Simulation summary

MS-PBEl run on HfPdCuIn intermetallic (No. 216) finished: formation energy per atom = -0.51 eV/atom